oxygen-vacancy–sulfur complex near the interface of an amorphous Al<sub>2</sub>O<sub>3</sub> film on amorphous InGaZnO<sub>4</sub>, 5.1 angstroms inside the Al<sub>2</sub>O<sub>3</sub> (amorphous) from interface 1
functional: HISS
remark: one site in one model; a metastable level in HSE06; includes a wider rearrangement of the stack; the same calculation in HSE06 missed its lab check
+4/+3 trap level above the valence band edge of amorphous InGaZnO<sub>4</sub>: 3.27 eV

aqueous [Ru(HO2)(H2O)5]³⁺, octahedral, triplet, ligand bound by 1 O, protonated at O; ligand, in any protonation state: peroxide
functional: ωB97M-V/SMD//B3LYP-D4 with 12 explicit outer waters
remark: a ligand is largely a radical, so the oxidation state is only formal
total outer-water charge (IAO): 1.05 e

OH-terminated amorphous Ta<sub>2</sub>O<sub>5</sub> (4.7 OH nm⁻²), reaction Ru(dmbd)(CO)3 → Ru(dmbd)(CO)2* + CO (Ru(dmbd)(CO)3 = tricarbonyl(2,3-dimethylbutadiene)ruthenium), in-plane cell area 1.27 nm²
functional: rev-vdW-DF2//r2SCAN+rVV10
remark: r2SCAN+rVV10 missed its lab check on barriers; one patch of a glass that a learned potential made; other bonds change too; the slab has a lower form
barrier height measured from the adsorbed state: 1.77 eV
E<sub>TS</sub> relative to the separated reactants: 0.80 eV

NH<sub>2</sub>(ads) on PtSi(011) (b < a < c setting) with outermost Si layer
functional: rev-vdW-DF2
remark: this method missed its lab check
formation energy referenced to gas-phase NH<sub>3</sub> and H<sub>2</sub>: -1.15 eV

gas-phase dissociative electron attachment e⁻ + InEt2 → InEt⁻ + C2H5
functional: r2SCAN-D4//ωB97X-D3(BJ)
remark: not checked against measurements
thermochemical onset at 0 K: 0.52 eV

hydrogen interstitial in low-density a-InGaZnO<sub>4</sub> with a density of 5.53 g cm⁻³, independent structural model 5 with 168 atoms
functional: HISS
remark: a learned potential made the glass; not checked against measurements
level depth E<sub>C</sub> − ε(+1/-1) with each charge at its own most stable site (charge -1 limited to the hydride form): -0.37 eV
(+1/-1) charge transition level below the conduction band minimum, between the most stable site of each charge state: -0.16 eV

amorphous In-Ga-Zn oxide (In:Ga:Zn = 4:2:3), O atom (bonded to 2 In and 2 Zn; 2.92 Å from the defect) at interstitial H (charge +1; as a hydroxyl; nearest metals Zn at 2.3 Å, Zn at 2.4 Å, Zn at 2.8 Å, In at 2.9 Å and Zn at 2.9 Å)
functional: HSE06 on r2SCAN geometries
remark: such values missed their lab check; a learned potential made the glass; the sign means little, as η is near 1
nuclear quadrupole coupling constant C_Q of ¹⁷O: -1.32 MHz

anatase TiO2 with 2 Nd for Ti and 1 O vacancy in 16 formula units, lowest arrangement found, stress-free, space group P1, the ideal anatase cell's axes a ≤ b
functional: PBEsol
remark: not checked against measurements
lattice constant a: 3.783 Å
cell parameter along the b axis: 3.810 Å
cell parameter along the c axis: 10.183 Å
formula-unit volume: 36.69 Å3
maximum lattice angle deviation from 90°: 0.1 deg

H<sub>2</sub>O/Rh(111)
functional: optB88-vdW//rev-vdW-DF2
remark: the same calculation in rev-vdW-DF2 missed its lab check
E<sub>ad</sub> (negative = bound): -0.51 eV

surface reaction CCHCH<sub>2</sub>CCCH<sub>2</sub>CH<sub>2</sub>CO(ads) + O(ads) → CCHCHCCCH<sub>2</sub>CH<sub>2</sub>CO(ads) + OH(ads) on Ir(211)
functional: r2SCAN+rVV10//rev-vdW-DF2
remark: the same calculation in rev-vdW-DF2 missed its lab check
transition-state energy relative to the separately adsorbed reactants: 1.39 eV

amorphous In-Ga-Zn-O (In:Ga:Zn = 1:3:6), O atom (bonded to 1 In, 1 Ga and 1 Zn; 3.33 Å from the defect) at an O vacancy (charge 0; the missing O was bonded to 2 In, 1 Ga and 1 Zn; nearest metals Zn at 1.8 Å, In at 1.8 Å, Ga at 2.3 Å, In at 2.6 Å and Zn at 3.3 Å)
functional: HSE06 on r2SCAN geometries
remark: such values missed their lab check; a learned potential made the glass; it may ionize in a larger cell
nuclear quadrupole coupling constant C_Q of ¹⁷O: 4.77 MHz

gaseous AuO⁻, singlet, anion of: gold monoxide
functional: PBE0-D3(BJ)//ωB97X-D3(BJ)
singlet–triplet electronic energy gap (E<sub>T</sub> − E<sub>S</sub>): 0.23 eV